Calculated properties

HSE06 on r2SCAN geometries run on amorphous oxide of In and Ga in the atomic ratio 1:5, Ga atom (bonded to 5 O; 3.58 Å from the defect) at an O vacancy holding one H (charge +1; as H on metal; the missing O was bonded to 4 Ga; nearest metals Ga at 1.9 Å, Ga at 2.2 Å, Ga at 2.3 Å, Ga at 2.5 Å and Ga at 3.3 Å) (remark: such values missed their lab check; a learned potential made the glass) finished: NQCC C_Q for Ga-71 = -25.6 MHz
r2SCAN run on amorphous oxide of Ga and Zn in the atomic ratio 2:1, Ga atom (neighbours O at 1.84, 1.84 and 1.93 Å; H at 1.55 Å; nearest metal Ga at 2.70 Å; 1.55 Å from the defect) at an O vacancy with one H 3.4 Å away (charge +1; as H on metal; the missing O was bonded to 2 Ga and 1 Zn; the metals nearest to the vacant site are Ga at 1.7 Å, Ga at 2.0 Å, Zn at 2.1 Å, Ga at 3.3 Å and Zn at 3.4 Å) (remark: such values missed their lab check; a learned potential made the glass; the sign means little, as η is near 1) finished: NQCC C_Q for Ga-71 = -28.3 MHz, quadrupole asymmetry parameter η = 0.88
HSE06 on r2SCAN geometries run on amorphous oxide of In and Ga in the atomic ratio 1:2, Ga atom (bonded to 4 O at 1.83 to 1.90 Å), melt-quench model no. 7, without defects (remark: such values missed their lab check; a learned potential made the glass) finished: NQCC C_Q for Ga-71 = -24.2 MHz